| Crystal | Space group | Method | Result |
|---|---|---|---|
| LaAgZn3 | P63/mmc | r²SCAN | V_zz(La) -0.82 ×10²¹ V/m²; η_Q(La) 0.00; La quadrupolar coupling constant C_Q (absolute value) 4.09 MHz; position of the highest-frequency peak in the lanthanum NQR spectrum 0.876 MHz; V_zz(Ag) -1.86 ×10²¹ V/m²; η_Q(Ag) 0.00 |
| SrHfO3 | Cmcm | r²SCAN | V_zz(Hf) -1.64 ×10²¹ V/m²; η_Q(Hf) 0.08; Hf quadrupolar coupling constant C_Q (absolute value) 134 MHz; position of the highest-frequency peak in the hafnium NQR spectrum 28.6 MHz |
| orthorhombic YRh₃Ge₂ | Imma | r²SCAN | V_zz(Y) -3.23 ×10²¹ V/m²; η_Q(Y) 0.99; V_zz(Ge) -9.14 ×10²¹ V/m²; η_Q(Ge) 0.75; Ge quadrupolar coupling constant C_Q (absolute value) 43.3 MHz; position of the highest-frequency peak in the germanium NQR spectrum 6.88 MHz |
| Zr4In2CO | P-3m1 | r²SCAN | V_zz(In) -24.3 ×10²¹ V/m²; η_Q(In) 0.00; In quadrupolar coupling constant C_Q (absolute value) 453 MHz; position of the highest-frequency peak in the indium NQR spectrum 75.5 MHz; V_zz(C) 0.24 ×10²¹ V/m²; η_Q(C) 0.00 |
| monoclinic CdAsBr | P2₁/m | r2SCAN+rVV10 | V_zz(Cd) -12.7 ×10²¹ V/m²; η_Q(Cd) 0.02; V_zz(As) -22.4 ×10²¹ V/m²; η_Q(As) 0.56; As quadrupolar coupling constant C_Q (absolute value) 169 MHz; position of the highest-frequency peak in the arsenic NQR spectrum 88.6 MHz |
| CaGa2Ge | Pnma | r²SCAN | V_zz(Ca) -0.76 ×10²¹ V/m²; η_Q(Ca) 0.74; Ca quadrupolar coupling constant C_Q (absolute value) 0.748 MHz; position of the highest-frequency peak in the calcium NQR spectrum 0.151 MHz; V_zz(Ge) 4.85 ×10²¹ V/m²; η_Q(Ge) 0.58 |
| triclinic C₁₅H₁₆N₂O₃S | P-1 | r2SCAN+rVV10 | V_zz(S) 3.21 ×10²¹ V/m²; η_Q(S) 0.41; S quadrupolar coupling constant C_Q (absolute value) 5.38 MHz; position of the highest-frequency peak in the sulfur NQR spectrum 2.77 MHz |
| tetragonal Ba₂MgAu | P4/mmm | r²SCAN | V_zz(Ba) 0.07 ×10²¹ V/m²; η_Q(Ba) 0.00; Ba quadrupolar coupling constant C_Q (absolute value) 0.391 MHz; position of the highest-frequency peak in the barium NQR spectrum 0.196 MHz; V_zz(Mg) -0.03 ×10²¹ V/m² |
| rhombohedral CuFeF₆ | R-3 | r2SCAN+U | V_zz(Cu) -0.097 ×10²¹ V/m²; η_Q(Cu) 0.00; Cu quadrupolar coupling constant C_Q (absolute value) 0.516 MHz; position of the highest-frequency peak in the copper NQR spectrum 0.258 MHz; V_zz(Fe) -0.59 ×10²¹ V/m²; η_Q(Fe) 0.00 |
| orthorhombic TaNb₁₄Ir | Cmmm | r²SCAN | V_zz(Ta) 16.8 ×10²¹ V/m²; η_Q(Ta) 0.42; Ta quadrupolar coupling constant C_Q (absolute value) 1284 MHz; position of the highest-frequency peak in the tantalum NQR spectrum 270 MHz |
| trigonal Li₃PuSb₂ | P-3m1 | r²SCAN | V_zz(Sb) 3.43 ×10²¹ V/m²; η_Q(Sb) 0.57; Sb quadrupolar coupling constant C_Q (absolute value) 45.1 MHz; position of the highest-frequency peak in the antimony NQR spectrum 12.8 MHz |
| monoclinic C₁₂H₁₈Br₂ | P2₁/c | r2SCAN+rVV10 | V_zz(Br) 70.6 ×10²¹ V/m²; η_Q(Br) 0.06; Br quadrupolar coupling constant C_Q (absolute value) 527 MHz; position of the highest-frequency peak in the bromine NQR spectrum 264 MHz |
| orthorhombic Ba₂YScTe₅ | Cmc2₁ | r2SCAN+rVV10 | V_zz(Y) 0.99 ×10²¹ V/m²; η_Q(Y) 0.86; V_zz(Sc) -2.16 ×10²¹ V/m²; η_Q(Sc) 0.63; Sc quadrupolar coupling constant C_Q (absolute value) 11.5 MHz; position of the highest-frequency peak in the scandium NQR spectrum 2.36 MHz |
| triclinic C₁₃H₁₂Cl₂N₂OZn | P-1 | r2SCAN+rVV10 | V_zz(Zn) 4.43 ×10²¹ V/m²; η_Q(Zn) 0.59; Zn quadrupolar coupling constant C_Q (absolute value) 13.1 MHz; position of the highest-frequency peak in the zinc NQR spectrum 3.71 MHz; V_zz(O) 16.7 ×10²¹ V/m²; η_Q(O) 0.60 |
| skutterudite PrRu₄P₁₂ | - | r²SCAN | V_zz(Pr) 0.00 ×10²¹ V/m²; V_zz(Ru) 7.58 ×10²¹ V/m²; η_Q(Ru) 0.00; Ru quadrupolar coupling constant C_Q (absolute value) 84.4 MHz; position of the highest-frequency peak in the ruthenium NQR spectrum 25.3 MHz; V_zz(P) -5.66 ×10²¹ V/m² |
| Ba3Sr2Au4Zn2 | P-3m1 | r2SCAN+rVV10 | V_zz(Sr) 1.51 ×10²¹ V/m²; η_Q(Sr) 0.00; Sr quadrupolar coupling constant C_Q (absolute value) 11.2 MHz; position of the highest-frequency peak in the strontium NQR spectrum 1.86 MHz; V_zz(Zn) 7.96 ×10²¹ V/m²; η_Q(Zn) 0.00 |